First-principles data

orthorhombic HfCoGe (#62), (100) surface, slab thickness = 6.4 Å / DFT-PBEsol / γ$_{surf}$: 2.4 J/m²
monoclinic YSeO$_{3}$F (#14), Ga dopant on a Se site (Ga$_{Se}$), substituted fraction x = 1/4 / optB86b-vdW (remark: doubtful: it includes the strain energy of another functional's geometry) / substitutional energy: 0.6 eV
hexagonal Sr$_{2}$RuGa$_{3}$ (#194), (10$\bar{1}$0) surface, slab thickness = 14.9 Å / BEEF-vdW / DOS near E$_{F}$ (about ±0.2 eV): 0.624 states/eV per atom
rhombohedral ScHf$_{2}$Zr$_{4}$ (#166), (0001) surface, slab thickness = 17.9 Å / PET-OMAD-S (machine-learned potential) / γ$_{surf}$: 1.5 J/m²
periclase (MgO), vanadium dopant on a Mg site, substituted fraction x = 1/27 / hybrid DFT (HSE06) / calculated largest gap near E$_{F}$: 3.273 eV / calculated gap between the highest occupied and lowest unoccupied levels: 3.273 eV / net spin magnetization integrated over the cell: 3 μB / maximum local spin moment: 2.383 μB; vs measured: undoped MgO (rock salt, Fm-3m): band gap = 7.7 eV
rhombohedral ordered Sc$_{0.4}$Ga$_{0.4}$Al$_{0.2}$N (#160), Zr dopant on a Sc site (Zr$_{Sc}$) (site 2 of 2), substituted fraction x = 1/8 / DFT (r2SCAN) / calculated largest gap near E$_{F}$: 1.626 eV / calculated gap between the highest occupied and lowest unoccupied levels: 0.000 eV
monoclinic Si (#11), (110) surface, H-capped slab of thickness 9.7 Å / revTPSS / E$_{vac}$ − E$_{VBM}$: 4.8 eV
hexagonal ordered TiIrSi$_{0.5}$Ge$_{0.5}$ (#187) / DFT (r2SCAN) (remark: doubtful: the cell and its end members may not have kept one structure) / energy relative to the composition-weighted average of TiIrGe and TiIrSi in their P$\bar{6}$m2 forms: 6.621 meV per atom
tetragonal BaLaZr$_{2}$N$_{5}$ (#123) / DFT (r2SCAN) / DOS near E$_{F}$ (about ±0.4 eV): 0.568 states/eV per atom
rhombohedral Ag$_{2}$MoBr$_{6}$ (#148), two-dimensional crystal, 1-layer slab / rVV10 / WF: 6.1 eV
trigonal Cs$_{2}$MoF$_{6}$ (#164), K dopant on a Cs site (K$_{Cs}$), substituted fraction x = 1/6 / DFT (r2SCAN) / net spin magnetization integrated over the cell: 6 μB / maximum local spin moment: 1.250 μB
Ge2Si3 (C2/c), (110) surface, 9.4 Å film, hydrogen-capped / DFT (r2SCAN) / calculated E$_{g}$ (direct): 2.333 eV
rhombohedral Ge$_{4}$Si$_{7}$C (#146), neutral Si-site vacancy (V$_{Si}$) (site 5 of 5), 24-atom supercell, referenced to the pure elements / DFT (r2SCAN) / ΔE$_{f}$: 1.9 eV
monoclinic Ca$_{3}$HfZr$_{2}$N$_{6}$ (#12) / vdW-DF3-opt2 (remark: doubtful) / m$_{e}$*: 0.26 m_0
hexagonal Ba$_{3}$CrN$_{3}$ (#176), (0001) surface, slab thickness = 13.5 Å / r2SCAN+rVV10 / γ$_{surf}$: 0.7 J/m²
cubic Rb2NaRuF6 (Fm-3m, no. 225), (110) surface, 9.0 Å film / hybrid DFT (HSE06) / calculated E$_{gap}$: 2.1 eV